DFT results

Within r2SCAN+rVV10 with HSE06 band edges, AlInN2(100) [Pmc2_1] [wurtzite (11-20)] grown on AgCl(110) [Fm-3m], lattice match 3 is found to have a hole barrier from AlInN2 into AgCl of 0.800 eV and an electron barrier from AgCl into AlInN2 of 0.956 eV.

Within r2SCAN+rVV10 with HSE06 band edges, InPO4(010) [Cmcm] grown on Sr4P2O(110) [I4/mmm], lattice match 2 is found to have a hole barrier from InPO4 into Sr4P2O of -3.10 eV and an electron barrier from Sr4P2O into InPO4 of -0.481 eV.

Within r2SCAN+rVV10 with HSE06 band edges, LaCuO2(01-12) [R-3m] grown on InP(100) [F-43m] is found to have a hole barrier from LaCuO2 into InP of -1.49 eV and an electron barrier from InP into LaCuO2 of 0.944 eV.

Within r2SCAN+rVV10 with HSE06 band edges, RuAs2(101) [Pnnm] grown on Si(100) [Fd-3m] is found to have a hole barrier from RuAs2 into Si of -0.124 eV and an electron barrier from Si into RuAs2 of -0.242 eV.

Within r2SCAN+rVV10 with HSE06 band edges, SiC2N4(110) [Pn-3m] grown on SnO2(100) [P4_2/mnm], lattice match 3 is found to have a hole barrier from SiC2N4 into SnO2 of 1.06 eV and an electron barrier from SnO2 into SiC2N4 of 3.77 eV.

I4/m Ba2CaWO6(001) on P63/mmc CuAlO2(10-10) was studied in r2SCAN+rVV10 with HSE06 band edges, where its hole barrier from Ba2CaWO6 into CuAlO2 equals -1.38 eV and its electron barrier from CuAlO2 into Ba2CaWO6 equals -0.637 eV.

Within r2SCAN+rVV10 with HSE06 band edges, F-43m GaSb(110) on P3221 SiO2(01-11) is found to have a hole barrier from GaSb into SiO2 of 4.25 eV and an electron barrier from SiO2 into GaSb of -3.00 eV.

Within r2SCAN+rVV10 with HSE06 band edges, F-43m BeTe(100) on P4/nmm Ba2OTe(001) is found to have a hole barrier from BeTe into Ba2OTe of 1.33 eV and an electron barrier from Ba2OTe into BeTe of 1.29 eV.

Within r2SCAN+rVV10 with HSE06 band edges, BaO(100) [Fm-3m] grown on MoSe2(0001) [P6_3/mmc] is found to have a hole barrier from BaO into MoSe2 of 0.232 eV and an electron barrier from MoSe2 into BaO of 2.06 eV.

Ba3P4(110) [Fdd2] grown on ZnS(100) [F-43m] was studied in r2SCAN+rVV10 with HSE06 band edges, where its hole barrier from Ba3P4 into ZnS equals 1.18 eV and its electron barrier from ZnS into Ba3P4 equals -1.15 eV.

Within r2SCAN+rVV10 with HSE06 band edges, ZnS(110) [F-43m] grown on AlInN2(100) [Pmc2_1] [wurtzite (11-20)] is found to have a hole barrier from ZnS into AlInN2 of 0.101 eV and an electron barrier from AlInN2 into ZnS of 0.990 eV.

Within r2SCAN+rVV10 with HSE06 band edges, InF3(10-11) [R-3c] grown on GeSe(100) [Pnma] is found to have a hole barrier from InF3 into GeSe of -5.16 eV and an electron barrier from GeSe into InF3 of -0.0571 eV.